Simulation summary

formula, system, method, remark, result
gaseous NBr2⁺, "singlet, cation of: nitrogen dibromide", r2SCAN-D4//ωB97X-D3(BJ), -, ΔE(singlet → triplet) excluding zero-point energy 0.24 eV
gaseous RuH(CO)2⁻, "singlet, anion of: dicarbonylhydridoruthenium", PBE0-D3(BJ)//ωB97X-D3(BJ), -, ΔE(singlet → triplet) excluding zero-point energy 0.42 eV
gaseous Mo(allyl)(CO)2⁻, "singlet, anion of: (allyl)dicarbonylmolybdenum", B2GP-PLYP-D3(BJ)//ωB97X-D3(BJ), -, ΔE(singlet → triplet) excluding zero-point energy 0.46 eV
gaseous Ir(C2H4)2⁺, "singlet, cation of: bis(ethylene)iridium", PBE0-D3(BJ)//ωB97X-D3(BJ), a ground state's spin is unsure; the ion may have a lower form, ΔE(singlet → triplet) excluding zero-point energy 0.27 eV
gaseous PdCp(NH2), name: amido(cyclopentadienyl)palladium, B2GP-PLYP-D3(BJ)//ωB97X-D3(BJ), -, ΔE(singlet → triplet) excluding zero-point energy 0.30 eV
gaseous Os(OH)3⁻, "singlet, anion of: trihydroxoosmium", ωB97M-V//ωB97X-D3(BJ), a ground state's spin is unsure, ΔE(singlet → triplet) excluding zero-point energy 0.10 eV; electronic energy of the quintet relative to the singlet 0.31 eV
gaseous NCl2⁺, "singlet, cation of: nitrogen dichloride", ωB97M-V//ωB97X-D3(BJ), -, ΔE(singlet → triplet) excluding zero-point energy 0.57 eV
gaseous Zr(MeCp)2Me⁻, "singlet, anion of: methylbis(methylcyclopentadienyl)zirconium", B2GP-PLYP-D3(BJ)//ωB97X-D3(BJ), a ground state's spin is unsure, ΔE(singlet → triplet) excluding zero-point energy 0.20 eV